Task: estimate the HSE06 on r²SCAN geometries result for an O atom (bonded to 1 In, 1 Ga and 1 Zn at 1.81 to 2.16 Å) in InGaZnO4 quenched into the amorphous state at 270 K ps⁻¹ (sample 5, generated by quenching, no defect introduced) (remark: such values missed their lab check; a learned potential made the glass; the sign means little, as η is near 1).
Answer: ¹⁷O quadrupole coupling C_Q (eQV_zz/h) 4.28 MHz